Computed values

Compound & Space group & System & Method & Remark & Result & lab value \\
\hline
ε-TaN & P-62m, no. 189 & at 4 GPa & HSE06 hybrid DFT & - & calculated bandgap 0.0 eV & TaN (ε, hexagonal, P-62m) at ambient pressure: band gap 0 eV (a metal, no gap) \\
Mg3CdS4 & R-3m & on the lattice of Mg3ZnS4 & WC & - & calculated bandgap 1.9 eV & - \\
Cs2Li4PSb & Pmm2, no. 25 & - & HISS+SOC & - & calculated min. direct gap 1.439 eV & - \\
GeTe & I4/m, no. 87 & - & r2SCAN0 & - & calculated min. direct gap 1.348 eV & - \\
In3AlP3As & Amm2, no. 38 & +2.4% biaxial strain in the (010) plane & r2SCAN+D3(BJ)-ATM & doubtful & ε_s 13 & - \\
SrPdGa & P-6m2, no. 187 & - & DFT (PBEsol) & - & resistivity–mean free path product in the basal plane 9.867 10⁻¹⁶ Ω m²; ρ × λ parallel to the c axis 16.50 10⁻¹⁶ Ω m²; Voigt-Reuss-Hill Poisson ratio ν_VRH 0.363; longitudinal acoustic velocity (polycrystalline average) 3.606 km s⁻¹; speed of sound (shear waves, polycrystal) 1.673 km s⁻¹; Debye characteristic temperature from elastic data 195.4 K & - \\
BeCd6SeTe6 & R3m, no. 160 & - & DFT (PBEsol) & - & mean atomic volume 32 Å^3/atom & - \\
CsCa2TaO5 & Immm, no. 71 & - & r2SCAN+D3(BJ)-ATM & without LO-TO splitting & ω_max(Γ) 731 cm-1 & - \\
Sc3Te2Se & P-3m1 & - & vdW-DF3-opt2 & without LO-TO splitting & ω_max(Γ) 238 cm-1 & - \\
LaNi2Ga & R-3m, no. 166 & - & DFT (PBEsol) & - & density of states within about 0.2 eV of the Fermi energy 0.746 states/eV per atom; mean carrier speed at the Fermi energy 3.809 10⁵ m/s; arithmetic mean of the Voigt and Reuss shear moduli 34.74 GPa; Young's modulus (Voigt–Reuss–Hill average) 92.69 GPa; C11 173.5 GPa; C12 70.72 GPa & - \\
Sb2Sc2Se3STe2 & Cm, no. 8 & - & r2SCAN+D3(BJ) & - & hole effective mass m_h* harmonically averaged over directions 0.477 m₀; Γ-point frequency of the computational cell's topmost phonon branch 282.4 cm-1; enthalpy of mixing ΔH_mix from the Cm end members SbScSe2Te and SbScS2Te -11.31 meV/atom & - \\
In2SnTeO8 & Cmmm & at 4 GPa & r2SCANh & - & calculated min. direct gap 2.573 eV & - \\
HfZr2S2Se4 & P3m1, no. 156 & +0.75% biaxial strain in the (0001) plane & rVV10 & - & energy difference ΔE with respect to the unstrained lattice 1.170 meV/atom; half-trace of the in-plane stress tensor (compression negative) 0.991 GPa & - \\
BaPt3Si2 & P6/mmm, no. 191 & - & HSEsol & - & density of states within about 0.2 eV of the Fermi energy 0.486 states/eV per atom & - \\
Mg3HgZn4Se8 & P3m1, no. 156 & - & r2SCAN+rVV10 & doubtful: it includes the strain energy of another functional's geometry & enthalpy of formation -1.0 eV/atom & - \\
RuNiCu & P4mm, no. 99 & - & BEEF-vdW & - & density of states within about 0.2 eV of the Fermi energy 1.251 states/eV per atom; spin polarisation in the vicinity of the Fermi level -8.08 %; largest on-site spin moment 0.423 μB & - \\
TlAsTe2 & R3m, no. 160 & - & GW (G0W0 from r2SCAN) & - & calculated min. direct gap 0.801 eV & - \\
BaSi3In & Fmm2, no. 42 & - & DFT (PBEsol) & - & a 6.735 Å; lattice parameter b 6.809 Å; cell parameter along the c axis 9.780 Å; density ρ 4.982 g/cm3; mean distance to the closest neighbouring atom 2.746 Å; average distance between Si and its 4 nearest neighbours 2.608 Å & - \\
In2ZnSiN4 & Pm & - & DFT (PBEsol) & - & lowest ω_opt(Γ) (< 0 if imaginary) 82.28 cm-1 & - \\
Na2K2SSe & P4mm, no. 99 & - & DFT (PBEsol) & doubtful; without LO-TO splitting & ω_max(Γ) 236 cm-1 & - \\
Ca2MgSbAs & Cmc2_1, no. 36 & - & HSE06 hybrid DFT & - & calculated min. direct gap 1.576 eV & - \\
LaCu4In & F-43m & - & HSE06 hybrid DFT & - & enthalpy of formation -0.3 eV/atom & - \\
Ca2C3 & C2/m & - & RPA@r2SCAN & - & enthalpy of formation -0.2 eV/atom & - \\
Be2SiCN4 & I212121 & - & BLYP & - & hole effective mass m_h* harmonically averaged over directions 1.417 m₀ & - \\
In2S2Se & I4_1md, no. 109 & - & DFT-LDA & - & enthalpy of formation -0.5 eV/atom & - \\
SrTiIrGa & F-43m, no. 216 & - & MACE-MPA-0 (machine-learned potential) & without LO-TO splitting & ω_max(Γ) 225 cm-1 & - \\
Eu4PtPd & C2/m, no. 12 & - & PET-OMat-S (machine-learned potential) & without LO-TO splitting & ω_max(Γ) 116 cm-1 & - \\
ZrTi2SnS8 & P2/m & +0.75% biaxial strain in the (001) plane & r2SCAN+D3(BJ) & - & a 6.192 Å; lattice parameter b 3.572 Å; cell parameter along the c axis 11.58 Å; density ρ 3.645 g/cm3; mean distance to the closest neighbouring atom 2.496 Å; minimum first-shell coordination distance d_min of Zr 2.539 Å & - \\
La2Pd2GeAs & P-6m2 & at 4 GPa & PET-OMAD-S (machine-learned potential) & without LO-TO splitting & ω_max(Γ) 218 cm-1 & - \\
GaAlNP & R3m, no. 160 & - & r2SCAN meta-GGA & - & density of states within about 0.2 eV of the Fermi energy 0.055 states/eV per atom & - \\
RbZnInBr6 & P312, no. 149 & - & r2SCAN meta-GGA & - & hole effective mass m_h* harmonically averaged over directions 1.506 m₀ & - \\
Rb2Na2SeTe & P4mm & - & DFT-LDA & - & C33 34.54 GPa; C44 7.28 GPa; Voigt-Reuss-Hill Poisson ratio ν_VRH 0.304; longitudinal acoustic velocity (polycrystalline average) 3.121 km s⁻¹; speed of sound (shear waves, polycrystal) 1.657 km s⁻¹; Debye characteristic temperature from elastic data 174.5 K & - \\